Relaxed structures from a DFT study of Si on Hf's site near the interface of amorphous HfO2 on amorphous In3GaZn2O8

They can include metastable forms and reference structures, such as a clean host or a free molecule. Learned potentials proposed many of the starting structures, and made any amorphous part.

A periodic cell (Ga10Hf39In30O160SiZn20, charge +4), relaxed in r2SCAN:
260
Lattice="11 0 0 0 11 0 0 0 26.6804" pbc="T T T"
O 7.896 0.923 0.017
O 4.344 5.735 0.308
In 1.709 9.248 0.261
O 5.058 0.026 0.519
Ga 0.832 4.091 0.741
O 3.465 8.259 0.7
O 10.485 5.394 0.896
In 9.629 1.834 0.955
Zn 5.002 1.904 1.06
O 0.371 7.791 1.127
O 6.995 5.338 1.42
Zn 6.904 7.425 1.453
O 7.411 9.609 1.478
O 8.835 7.343 1.58
In 9.636 9.382 1.783
O 0.568 2.617 1.918
In 4.808 9.51 1.945
O 0.696 10.217 1.908
In 1.867 0.959 1.977
O 1.924 5.068 1.975
Zn 7.17 0.444 2.094
In 3.643 6.507 2.086
In 8.873 5.254 2.341
O 3.549 2.17 2.411
Zn 5.909 4.133 2.417
Ga 0.718 6.466 2.416
O 9.178 0.388 2.463
O 6.405 2.281 2.482
O 9.115 3.189 2.775
O 5.369 7.622 2.75
O 3.114 10.422 2.944
Zn 3.005 3.812 3.277
O 2.108 7.353 3.288
O 4.591 5.023 3.455
O 5.791 10.738 3.471
O 10.476 5.931 3.662
In 1.523 9.257 3.721
Zn 4.238 0.873 3.814
Zn 7.699 2.393 3.949
O 10.243 9.087 3.889
In 10.976 3.361 3.978
O 0.652 1.261 4.265
O 7.863 5.619 4.251
In 9.908 0.115 4.513
In 5.74 6.574 4.648
In 9.215 7.385 4.678
O 1.832 3.954 4.772
O 7.247 8.079 4.918
O 7.977 0.698 4.959
In 6.609 9.954 5.276
O 3.467 1.358 5.464
O 7.047 3.092 5.694
O 9.787 3.64 5.652
O 3.826 6.921 5.684
Ga 8.111 4.632 5.836
O 1.832 9.328 5.778
In 1.509 1.133 6.223
In 2.592 5.276 6.173
O 4.718 9.73 6.305
O 6.256 5.459 6.366
O 10.623 0.028 6.533
Ga 3.336 8.48 6.531
O 9.897 7.917 6.565
Zn 5.502 3.604 6.836
Ga 4.238 0.434 6.867
In 7.631 1.418 6.978
Zn 0.299 9.169 6.992
O 7.395 10.359 7.193
O 5.539 1.624 7.381
O 8.787 5.298 7.445
O 3.83 4.238 7.46
O 1.033 5.485 7.495
In 10.553 3.958 7.685
O 2.735 0.326 7.906
O 0.825 2.237 7.934
Ga 9.135 7.03 7.943
O 9.063 2.325 8.117
Zn 6.34 6.059 8.171
O 2.808 8.093 8.273
In 10.308 0.572 8.576
O 7.516 7.525 8.748
O 6.297 4.095 8.803
O 0.503 9.754 8.895
Zn 1.442 6.706 8.982
In 7.011 9.632 9.067
Zn 2.115 1.941 9.348
O 10.409 6.983 9.283
Zn 5.388 1.332 9.382
In 4.271 4.49 9.535
In 2.66 9.82 9.507
O 4.994 10.407 9.582
O 7.254 1.234 9.681
O 9.034 10.015 9.723
In 7.968 3.372 9.779
O 10.005 4.236 9.822
O 5.217 6.447 9.812
O 3.964 2.47 9.867
Ga 10.498 8.765 10.237
O 2.59 5.614 10.259
O 10.382 1.165 10.558
O 2.301 0.47 10.755
Ga 9.762 5.873 10.821
O 1.278 7.944 10.766
In 6.944 7.042 11.006
In 3.676 7.195 11.107
In 8.446 0.537 11.226
O 1.611 2.935 11.223
O 7.955 5.241 11.226
O 6.683 9.112 11.177
O 9.146 7.631 11.287
O 3.547 9.176 11.515
Ga 5.159 10.133 11.55
In 10.554 3.008 11.588
Zn 0.715 0.345 11.8
O 8.445 2.664 11.81
In 3.579 1.942 11.894
O 10.783 9.663 12.136
O 5.471 0.929 12.221
O 3.978 4.069 12.159
In 1.956 4.768 12.16
O 10.768 5.152 12.275
O 5.324 6.767 12.529
In 1.183 8.192 12.851
Zn 7.953 4.162 12.958
In 9.072 8.73 13.035
O 8.164 10.719 13.113
O 10.806 1.54 13.214
O 2.581 6.574 13.215
Ga 4.895 5.137 13.302
O 2.709 0.992 13.581
O 5.2 9.889 13.602
O 6.294 4.113 13.848
O 10.555 7.345 13.928
O 1.171 3.842 14.025
O 7.604 7.756 14.004
Zn 5.75 8.061 13.96
Hf 6.343 0.498 14.197
Zn 3.404 10.248 14.317
Zn 9.667 0.538 14.412
Hf 10.839 5.384 14.524
Hf 1.313 1.889 14.617
O 8.982 4.512 14.607
O 2.102 8.795 14.672
O 4.309 5.36 15.085
O 5.26 2.003 15.184
O 8.061 0.778 15.355
Hf 3.052 7.019 15.367
O 0.37 0.174 15.451
Zn 8.344 7.037 15.528
O 4.796 8.052 15.655
Hf 5.77 3.945 15.814
O 1.369 5.968 15.844
O 5.821 10.748 16.063
O 2.425 2.329 16.225
O 3.067 10.72 16.225
O 10.423 3.662 16.281
O 7.153 5.474 16.318
O 9.785 6.031 16.328
O 7.629 3.089 16.424
Si 8.729 4.452 16.381
Hf 1.29 9.81 16.679
Hf 4.327 1.161 16.851
O 7.595 8.036 17.041
Hf 5.77 9.016 17.167
Hf 7.866 1.107 17.319
O 2.438 7.887 17.272
O 10.755 8.386 17.332
O 4.489 3.493 17.35
O 0.203 4.115 17.444
O 9.488 10.759 17.624
Hf 0.622 6.547 17.677
Hf 2.206 3.322 17.906
O 8.677 4.679 18.057
O 5.983 1.374 18.208
Hf 7.045 6.158 18.332
Hf 8.999 8.921 18.34
O 9.246 2.071 18.37
O 5.305 7.42 18.388
O 4.48 9.981 18.474
O 7.211 10.109 18.497
O 1.302 10.705 18.462
O 3.412 1.828 18.664
O 2.087 5.198 18.672
O 0.934 2.203 19.081
O 6.032 4.809 19.211
Hf 10.5 0.607 19.256
Hf 5.272 3.009 19.445
Hf 10.06 3.693 19.382
O 10.654 5.872 19.435
Hf 3.579 8.187 19.366
O 8.34 7.228 19.465
O 1.453 7.74 19.689
O 10.004 9.546 19.981
Hf 5.924 10.718 20.045
Hf 2.519 0.681 20.108
O 6.843 2.437 20.495
O 8.663 4.513 20.598
Hf 1.507 5.797 20.627
O 3.609 6.588 20.594
O 4.542 1.054 20.719
O 9.858 1.992 20.736
O 2.713 9.707 20.711
O 5.076 9.057 20.863
O 0.656 0.207 21.007
O 0.458 4.041 21.023
O 4.29 3.716 21.087
Hf 9.289 6.331 21.114
Hf 0.69 9.094 21.193
O 7.338 10.656 21.395
O 2.319 1.961 21.702
O 0.092 6.993 21.834
Hf 7.548 3.485 21.988
Hf 0.343 2.182 22.1
O 8.056 7.607 22.078
Hf 4.394 5.508 22.186
O 6.413 5.19 22.34
O 2.263 5.656 22.506
Hf 4.169 2.166 22.646
Hf 3.909 9.141 22.587
Hf 8.215 9.522 22.671
O 1.965 8.569 22.8
O 10.23 9.415 22.787
O 8.852 5.299 23.01
O 4.182 0.047 23.099
O 6.213 2.373 23.238
O 4.811 7.365 23.229
O 8.902 2.601 23.309
O 4.043 4.068 23.59
O 0.61 0.688 23.727
O 0.447 3.276 23.824
Hf 7.26 6.561 23.763
Hf 1.361 6.871 23.817
O 7.266 8.622 24.251
O 8.604 10.905 24.279
O 3.235 1.862 24.559
Hf 9.718 4.209 24.561
Hf 7.51 1.711 24.686
Hf 10.517 10.258 24.691
O 3.769 9.194 24.828
O 6.13 0.18 24.914
O 10.938 5.912 24.882
O 5.766 5.794 24.975
O 2.816 6.301 25.028
O 0.588 8.502 25.231
Hf 4.123 0.122 25.25
Hf 1.18 1.903 25.274
O 8.43 6.211 25.435
O 8.054 3.483 25.538
Hf 3.859 4.303 25.571
Hf 4.495 7.375 25.573
Hf 7.287 9.86 26.029
O 10.837 0.57 26.208
O 10.606 3.121 26.199
O 9.287 9.133 26.21
O 5.309 3.153 26.332
O 2.176 3.511 26.293
Zn 6.766 4.701 26.294
Hf 10.033 7.102 26.331
O 2.381 0.305 26.497
O 6.05 8.286 26.557

A periodic cell (Ga10Hf39In30O160SiZn20, charge +3, net moment 1 μB), relaxed in r2SCAN:
260
Lattice="11 0 0 0 11 0 0 0 26.6804" pbc="T T T"
O 4.344 5.686 0.324
In 1.732 9.221 0.282
O 5.08 10.953 0.499
Ga 0.83 4.048 0.74
O 3.477 8.213 0.724
In 9.61 1.8 0.946
O 10.501 5.35 0.886
Zn 5.062 1.828 1.063
O 0.412 7.735 1.112
O 6.986 5.254 1.423
Zn 6.903 7.351 1.435
O 8.854 7.294 1.543
O 7.441 9.614 1.478
In 9.632 9.347 1.794
O 0.559 2.579 1.893
O 0.72 10.156 1.926
In 1.853 0.92 2.045
O 1.929 4.995 2.008
In 4.858 9.464 1.962
In 3.664 6.45 2.109
Zn 7.232 0.366 2.286
In 8.875 5.235 2.316
O 3.556 2.129 2.39
Ga 0.743 6.425 2.406
O 9.25 0.367 2.471
O 6.395 2.219 2.51
Zn 5.917 4.075 2.477
O 9.127 3.171 2.741
O 5.387 7.566 2.765
O 3.142 10.375 2.957
Zn 3.02 3.745 3.317
O 2.132 7.283 3.311
O 4.585 4.978 3.49
O 5.806 10.653 3.543
O 10.517 5.865 3.655
Zn 4.3 0.852 3.775
In 1.585 9.195 3.757
Zn 7.754 2.387 3.931
In 10.975 3.4 3.939
O 10.297 9.049 3.895
O 0.715 1.275 4.21
O 7.902 5.617 4.212
In 9.991 0.1 4.501
In 5.783 6.559 4.654
In 9.262 7.347 4.678
O 8.044 0.655 4.923
O 1.852 3.818 4.855
O 7.3 8.06 4.92
In 6.667 9.918 5.329
O 3.551 1.38 5.421
O 7.067 3.074 5.628
O 9.803 3.66 5.629
Ga 8.096 4.635 5.815
O 3.886 6.882 5.754
O 1.907 9.172 5.824
In 1.583 1.395 6.159
In 2.622 5.245 6.186
O 6.321 5.456 6.332
O 4.776 9.713 6.383
O 10.763 0.098 6.498
O 9.922 7.987 6.544
Ga 3.429 8.434 6.608
Ga 4.277 0.445 6.832
Zn 5.498 3.571 6.796
In 7.662 1.435 6.905
Zn 0.345 9.219 6.962
O 7.509 10.369 7.201
O 5.601 1.57 7.395
O 8.817 5.364 7.408
O 1.025 5.581 7.433
O 3.805 4.155 7.458
In 10.571 4.033 7.633
O 2.752 0.443 7.842
O 0.869 2.349 7.917
Ga 9.15 7.109 7.913
O 9.098 2.33 8.056
Zn 6.488 6.045 8.116
O 2.997 8.122 8.438
In 10.372 0.61 8.523
O 7.553 7.596 8.741
O 6.378 4.067 8.752
O 0.567 9.772 8.879
Zn 1.409 6.706 8.96
In 7.056 9.713 9.078
Zn 2.175 2.086 9.328
O 10.399 7.044 9.278
Zn 5.438 1.345 9.382
In 2.685 10.009 9.424
In 4.378 4.489 9.462
O 4.96 10.42 9.612
O 7.303 1.204 9.733
In 8.048 3.325 9.696
O 5.339 6.438 9.722
O 9.104 10.035 9.711
O 10.041 4.269 9.788
O 4.042 2.503 9.908
O 2.714 5.649 10.164
Ga 10.542 8.799 10.251
O 10.434 1.242 10.486
In 3.736 7.425 10.591
O 2.334 0.566 10.736
O 1.317 7.878 10.748
Ga 9.779 5.929 10.769
In 6.976 7.115 10.991
O 7.963 5.287 11.097
In 8.567 0.528 11.231
O 1.685 3.048 11.162
O 6.672 9.165 11.16
O 9.145 7.662 11.336
In 10.642 3.069 11.553
O 3.51 9.199 11.594
Ga 5.149 10.17 11.576
Zn 0.755 0.384 11.764
O 8.526 2.704 11.798
In 3.6 1.997 11.929
In 2.094 4.875 12.036
O 10.835 9.688 12.054
O 5.48 0.957 12.245
O 4.084 4.113 12.207
O 10.839 5.246 12.193
O 5.256 6.898 12.461
Zn 7.819 4.182 12.696
In 1.393 8.374 12.771
O 10.87 1.529 13.109
In 9.129 8.751 13.114
O 8.193 10.726 13.09
Ga 4.953 5.278 13.278
O 2.237 6.484 13.46
O 2.704 1.075 13.599
O 5.271 9.913 13.645
O 1.251 3.927 13.943
O 6.511 4.509 13.912
O 10.694 7.567 13.935
Zn 5.857 8.078 13.969
O 7.702 7.662 14.103
Hf 6.41 0.515 14.183
Hf 0.19 5.67 14.294
Zn 3.462 10.396 14.287
Zn 9.757 0.666 14.52
Hf 1.225 2.026 14.624
O 2.26 8.855 14.674
O 9.375 4.886 14.93
O 5.371 2.122 15.105
O 4.335 5.413 15.061
O 0.499 0.09 15.361
O 8.087 0.638 15.375
Hf 3.084 7.06 15.415
O 10.329 2.504 15.584
O 4.826 8.095 15.647
Zn 8.212 6.729 15.669
Hf 5.86 4.088 15.831
Si 9.237 3.599 15.956
O 1.335 6.103 15.953
O 5.863 10.881 16.124
O 2.455 2.454 16.198
O 3.221 10.819 16.241
O 7.738 3.069 16.251
Hf 1.456 9.892 16.598
O 6.947 5.558 16.663
Hf 4.38 1.381 16.786
O 9.71 6.907 17.068
O 7.389 8.129 17.051
Hf 5.628 9.15 17.174
Hf 7.788 0.899 17.347
O 4.625 3.536 17.329
O 2.556 7.94 17.34
O 10.967 8.556 17.337
O 9.671 4.268 17.463
O 0.123 4.468 17.465
O 9.433 10.642 17.596
Hf 2.064 3.332 17.909
Hf 0.703 6.657 17.854
O 5.933 1.422 18.213
Hf 9.024 8.727 18.199
O 5.142 7.521 18.435
O 1.314 10.757 18.428
O 9.067 1.95 18.464
Hf 6.726 6.358 18.469
O 7.155 10.137 18.532
O 4.383 10.036 18.601
O 3.34 1.96 18.675
O 2.133 5.184 18.723
O 0.749 2.215 18.921
Hf 10.432 0.486 19.219
O 6.008 4.842 19.361
Hf 3.484 8.23 19.425
Hf 5.231 3.031 19.472
Hf 10.088 3.556 19.488
O 10.634 5.831 19.531
O 8.254 7.195 19.479
O 1.398 7.697 19.695
O 9.997 9.438 19.903
Hf 2.526 0.624 20.06
Hf 5.911 10.725 20.106
O 6.781 2.404 20.517
O 8.592 4.457 20.467
O 4.498 1.057 20.708
Hf 1.483 5.736 20.699
O 3.553 6.618 20.667
O 9.859 1.914 20.758
O 2.662 9.681 20.756
O 5.068 9.064 20.929
O 0.627 0.153 20.95
O 0.476 3.938 21.03
O 4.225 3.707 21.117
Hf 9.248 6.276 21.103
Hf 0.622 9.058 21.232
O 7.328 10.658 21.452
O 2.283 1.888 21.666
O 0.06 6.939 21.863
Hf 7.52 3.458 21.994
Hf 0.329 2.065 22.15
O 8.05 7.567 22.097
Hf 4.374 5.489 22.221
O 6.394 5.165 22.354
O 2.232 5.589 22.554
Hf 3.884 9.105 22.625
Hf 4.139 2.143 22.65
Hf 8.177 9.483 22.706
O 1.934 8.523 22.81
O 10.204 9.387 22.779
O 8.844 5.212 22.939
O 4.164 0.019 23.1
O 6.187 2.351 23.217
O 8.899 2.549 23.278
O 4.787 7.332 23.262
O 4.037 4.041 23.613
O 0.612 0.62 23.732
O 0.447 3.211 23.822
Hf 7.255 6.527 23.785
Hf 1.354 6.836 23.861
O 7.238 8.579 24.276
O 8.606 10.862 24.275
O 3.208 1.826 24.547
Hf 9.712 4.17 24.55
Hf 7.509 1.666 24.67
Hf 10.497 10.203 24.721
O 3.754 9.166 24.846
O 6.123 0.15 24.898
O 10.937 5.856 24.886
O 5.767 5.764 24.997
O 2.809 6.272 25.059
O 0.581 8.457 25.243
Hf 4.119 0.097 25.256
Hf 1.175 1.85 25.295
O 8.461 6.163 25.391
O 8.022 3.475 25.47
Hf 3.849 4.266 25.593
Hf 4.499 7.345 25.604
Hf 7.268 9.862 26.091
O 10.838 0.511 26.211
O 10.582 3.074 26.18
O 9.277 9.094 26.205
O 5.286 3.083 26.316
O 2.157 3.475 26.28
Zn 6.729 4.618 26.312
Hf 10.035 7.071 26.346
O 2.384 0.279 26.5
O 7.916 0.93 26.632
O 6.038 8.254 26.582

A periodic cell (Ga10Hf39In30O160SiZn20, charge +3, net moment 1 μB), relaxed in r2SCAN:
260
Lattice="11 0 0 0 11 0 0 0 26.6804" pbc="T T T"
O 4.354 5.711 0.316
In 1.732 9.253 0.285
O 5.089 10.973 0.493
Ga 0.827 4.075 0.745
O 3.476 8.239 0.715
O 10.499 5.379 0.883
In 9.605 1.822 0.952
Zn 5.074 1.85 1.059
O 0.412 7.761 1.112
O 6.986 5.279 1.429
Zn 6.904 7.379 1.443
O 7.438 9.637 1.483
O 8.854 7.318 1.55
In 9.631 9.368 1.798
O 0.569 2.605 1.902
O 0.719 10.178 1.933
In 1.856 0.94 2.046
O 1.935 5.023 2
In 4.858 9.481 1.958
In 3.669 6.47 2.101
Zn 7.234 0.378 2.307
In 8.879 5.248 2.311
O 3.564 2.146 2.385
Ga 0.746 6.448 2.405
O 9.252 0.384 2.476
O 6.396 2.228 2.519
Zn 5.933 4.086 2.482
O 9.128 3.182 2.737
O 5.384 7.585 2.769
O 3.143 10.393 2.951
Zn 3.022 3.767 3.298
O 2.138 7.307 3.3
O 4.591 4.99 3.479
O 5.802 10.661 3.55
O 10.522 5.874 3.651
Zn 4.304 0.872 3.771
In 1.589 9.213 3.759
Zn 7.768 2.391 3.935
In 10.982 3.402 3.941
O 10.3 9.05 3.897
O 0.713 1.27 4.217
O 7.905 5.602 4.214
In 9.99 0.095 4.505
In 5.784 6.547 4.652
In 9.264 7.342 4.674
O 1.86 3.827 4.836
O 8.041 0.643 4.916
O 7.302 8.047 4.903
In 6.663 9.899 5.323
O 3.546 1.359 5.425
O 7.069 3.054 5.634
O 9.803 3.643 5.624
O 3.885 6.853 5.75
Ga 8.094 4.62 5.818
O 1.913 9.154 5.826
In 1.581 1.349 6.165
In 2.628 5.217 6.196
O 6.322 5.44 6.33
O 4.777 9.678 6.381
O 10.768 0.05 6.499
O 9.923 7.944 6.551
Ga 3.429 8.401 6.608
Ga 4.276 0.41 6.825
Zn 5.5 3.542 6.794
In 7.656 1.401 6.9
Zn 0.352 9.168 6.964
O 7.518 10.332 7.194
O 5.6 1.531 7.391
O 8.813 5.319 7.423
O 1.026 5.54 7.439
O 3.811 4.122 7.462
In 10.575 3.991 7.63
O 2.754 0.398 7.84
O 0.872 2.31 7.912
Ga 9.147 7.066 7.918
O 9.107 2.28 8.039
Zn 6.488 6.002 8.123
O 2.997 8.068 8.436
In 10.364 0.545 8.517
O 6.383 4.012 8.741
O 7.551 7.559 8.743
O 0.575 9.708 8.887
Zn 1.405 6.643 8.979
In 7.058 9.672 9.074
Zn 2.181 2.041 9.319
O 10.392 6.986 9.284
Zn 5.448 1.292 9.379
In 2.7 9.959 9.416
In 4.389 4.433 9.47
O 4.967 10.369 9.61
O 7.315 1.128 9.717
In 8.06 3.264 9.67
O 5.347 6.383 9.728
O 9.109 9.967 9.717
O 10.048 4.212 9.787
O 4.052 2.447 9.906
O 2.72 5.584 10.174
Ga 10.546 8.729 10.256
O 10.425 1.183 10.467
In 3.736 7.363 10.588
O 2.34 0.517 10.72
Ga 9.77 5.865 10.775
O 1.302 7.78 10.777
In 6.977 7.072 11.007
O 1.694 2.995 11.146
O 7.947 5.226 11.071
In 8.564 0.457 11.237
O 6.682 9.129 11.171
O 9.14 7.596 11.349
In 10.649 3.005 11.545
O 3.494 9.145 11.56
Ga 5.14 10.114 11.579
Zn 0.755 0.307 11.723
O 8.524 2.627 11.766
In 3.599 1.932 11.923
In 2.103 4.806 12.045
O 10.838 9.618 12.048
O 5.494 0.912 12.236
O 4.098 4.048 12.212
O 10.817 5.173 12.205
O 5.228 6.839 12.456
Zn 7.742 4.066 12.623
In 1.397 8.316 12.79
O 10.89 1.45 13.054
In 9.143 8.698 13.122
O 8.228 10.694 13.142
Ga 4.946 5.221 13.295
O 2.229 6.412 13.504
O 2.733 0.984 13.593
O 5.229 9.857 13.614
O 1.251 3.84 13.925
O 6.551 4.503 13.906
O 10.685 7.504 13.962
O 7.663 7.622 14.044
Zn 5.805 8.033 13.954
Hf 6.36 0.481 14.189
Hf 0.222 5.604 14.287
Zn 3.45 10.309 14.371
Zn 9.679 0.646 14.481
Hf 1.224 1.913 14.584
O 2.241 8.771 14.701
O 5.404 2.101 15.102
O 4.318 5.335 15.061
O 9.527 4.914 15.183
O 0.421 10.989 15.324
O 7.995 0.723 15.409
O 10.304 2.377 15.436
Hf 3.07 6.984 15.451
Zn 8.089 6.644 15.587
O 4.801 8.038 15.663
Hf 5.934 4.057 15.838
O 1.294 5.981 16.042
O 5.709 10.816 16.056
O 2.432 2.464 16.156
Si 9.566 3.578 16.189
O 3.062 10.84 16.269
O 7.963 3.204 16.47
O 6.713 5.701 16.581
Hf 1.33 9.856 16.647
Hf 4.32 1.369 16.772
O 7.509 8.142 16.999
Hf 5.691 9.11 17.149
O 4.729 3.486 17.306
O 9.489 6.26 17.337
O 2.491 7.917 17.349
O 10.777 8.424 17.329
Hf 7.815 1.052 17.367
O 10.75 3.887 17.387
O 9.441 10.766 17.639
Hf 1.844 3.314 17.832
Hf 0.732 6.715 17.896
O 8.816 5.335 18.016
O 5.917 1.394 18.207
Hf 8.954 8.886 18.279
O 5.2 7.545 18.45
O 9.103 2.068 18.499
Hf 6.793 6.33 18.479
O 4.426 10.029 18.538
O 7.171 10.169 18.501
O 1.229 10.772 18.45
O 3.274 2.009 18.61
O 2.02 5.109 18.706
O 0.784 2.203 19.117
Hf 10.398 0.569 19.308
Hf 5.18 3.052 19.436
O 5.992 4.855 19.351
Hf 3.538 8.281 19.445
Hf 10.074 3.673 19.485
O 10.681 5.871 19.538
O 8.251 7.334 19.538
O 1.428 7.732 19.705
O 9.981 9.526 19.957
Hf 2.458 0.737 20.058
Hf 5.878 10.782 20.053
O 6.753 2.427 20.486
O 8.572 4.551 20.483
O 3.563 6.612 20.628
O 4.454 1.105 20.663
Hf 1.5 5.765 20.716
O 2.642 9.762 20.729
O 9.794 2.01 20.808
O 5.028 9.105 20.899
O 0.594 0.215 21.017
O 4.219 3.745 21.107
O 0.423 4.013 21.072
Hf 9.252 6.35 21.136
Hf 0.632 9.119 21.242
O 7.294 10.658 21.409
O 2.262 1.96 21.696
O 0.076 6.992 21.861
Hf 7.521 3.47 21.963
O 8.048 7.615 22.128
Hf 0.295 2.138 22.172
Hf 4.391 5.524 22.214
O 6.407 5.191 22.351
Hf 4.127 2.19 22.643
O 2.247 5.645 22.566
Hf 3.878 9.164 22.624
Hf 8.163 9.54 22.71
O 1.938 8.579 22.809
O 10.195 9.423 22.793
O 8.856 5.273 22.956
O 4.168 0.074 23.091
O 6.189 2.386 23.202
O 4.777 7.378 23.241
O 8.892 2.603 23.298
O 4.041 4.08 23.607
O 0.592 0.673 23.749
O 0.442 3.266 23.847
Hf 7.26 6.562 23.793
Hf 1.355 6.888 23.871
O 7.226 8.626 24.281
O 8.598 10.916 24.27
O 3.205 1.871 24.549
Hf 9.701 4.218 24.567
Hf 7.497 1.718 24.681
Hf 10.486 10.246 24.728
O 3.763 9.211 24.838
O 6.118 0.194 24.896
O 10.934 5.907 24.888
O 5.759 5.803 24.984
O 2.804 6.315 25.069
O 0.585 8.505 25.245
Hf 4.119 0.143 25.255
Hf 1.169 1.886 25.307
O 8.454 6.196 25.406
O 8.018 3.517 25.495
Hf 3.848 4.295 25.588
Hf 4.498 7.383 25.597
Hf 7.254 9.901 26.097
O 10.84 0.541 26.23
O 10.576 3.103 26.193
O 9.269 9.129 26.205
O 5.286 3.104 26.305
O 2.156 3.512 26.284
Zn 6.714 4.665 26.316
Hf 10.032 7.109 26.352
O 2.388 0.314 26.505
O 7.91 0.96 26.636
O 6.036 8.279 26.588
